Nb3WO8 (Pm-3m), +1.6% [111] uniaxial strain by DFT (r2SCAN) => near-Fermi-level density of states (DOS, window half-width ≈ 0.4 eV) 1.089 states/eV per atom, elastic strain energy 0.929 meV atom⁻¹, axial stress under uniaxial loading (tensile positive) 2.387 GPa
Sr2SiGeO6 (P21) by rigid-ion Morse (force field) => volume per atom 15.5 Å³/atom
Sn2Nb2O7 (C2/m) by DFT (PBEsol) => volume per atom 13.9 Å³/atom
FeB2 (Pnma), at a pressure of 15 GPa by DFT (r2SCAN) => unit-cell edge length a 4.720 Å, length of lattice vector b 4.721 Å, unit-cell edge length c 3.655 Å, mass per unit volume 6.319 g/cm³, average distance from each atom to its closest neighbor 1.808 Å, distance from boron to the closest atom in its first coordination shell 1.715 Å
Ca4PBiCl2 (P2/m) by hybrid DFT (HSE06) => mass per unit volume 3.396 g/cm³, average distance from each atom to its closest neighbor 2.947 Å, unit-cell edge length a 7.405 Å, length of lattice vector b 4.344 Å, unit-cell edge length c 7.730 Å, lattice parameter β (conventional cell) 112.1 °
Sn3TeSe8 (R-3m) by HSE06+D3(BJ) => G_VRH 21.01 GPa, Young's modulus (Voigt–Reuss–Hill average) 53.02 GPa, elastic tensor component C11 104.2 GPa, elastic tensor component C12 34.61 GPa, elastic tensor component C13 15.56 GPa, elastic tensor component C33 39.35 GPa
V6Mo3MnCr2 (Cmmm), under uniaxial strain of +2.4% in the [010] direction, other dimensions fixed by PET-OMat-S (machine-learned potential) => lowest zone-center optical phonon frequency (negative if imaginary) 137.9 cm⁻¹
In2Al2PAs3 (R3m), shear strain of +2.25% between the [1-100] and [11-20] directions by DFT (LDA) => calculated direct gap E_g,dir 0.696 eV
AlHfIr2 (Fm-3m) by PET-OMAD-S (machine-learned potential) => volume per atom 15.4 Å³/atom
MgY2ScAs (P4/mmm) by HISS => lowest zone-center optical phonon frequency (negative if imaginary) 73.99 cm⁻¹
TaCo2Ru (P4/mmm) by r2SCAN+rVV10 (remark: doubtful: it includes the strain energy of another functional's geometry) => mixing energy relative to TaCo3 and TaRu3 in the Pm-3m structure 14.67 meV atom⁻¹
Hf2ZrSnSe8 (C2/m) by r2SCAN+rVV10 => mass per unit volume 6.436 g/cm³, average distance from each atom to its closest neighbor 2.681 Å, unit-cell edge length a 12.41 Å, length of lattice vector b 7.581 Å, unit-cell edge length c 9.037 Å, lattice parameter β (conventional cell) 133.3 °
MgHg2ZnTe4 (R3m) by hybrid DFT (HSE06) => calculated direct gap E_g,dir 0.739 eV
IrSi (P4/nmm) by DFT (PBEsol) => E_f -0.52 eV/atom; vs lab value: IrSi (Pnma): formation enthalpy = -134 kJ/mol (298 K)
BiFeB2O6 (R-3) by HISS (remark: not the ground state) => volume per atom 10.7 Å³/atom
AcZn2PAs3N (Cm) by DFT (r2SCAN) => average N nearest-neighbor distance 1.641 Å, average As nearest-neighbor distance 2.310 Å